According to DFT-r2SCAN, SrRhPdGe₂ [P4/nmm] has a plasma energy ħω_p of 4.44 eV, a √⟨v_F²⟩ of 6.42 ×10⁵ m/s, a ρ0λ product of 16.7 ×10⁻¹⁶ Ω m², a plasma frequency along the direction where it is lowest of 3.22 eV, a largest principal value of ωp of 4.94 eV and a ρλ product along the best axis of 13.2 ×10⁻¹⁶ Ω m².

At the r2SCAN+rVV10 level, LiUPuSe₄ [Imma] shows a plasma energy ħω_p of 0.43 eV, a √⟨v_F²⟩ of 1.28 ×10⁵ m/s, a ρ0λ product of 410 ×10⁻¹⁶ Ω m², a plasma frequency along the direction where it is lowest of 0.39 eV, a largest principal value of ωp of 0.49 eV and a ρλ product along the best axis of 393 ×10⁻¹⁶ Ω m².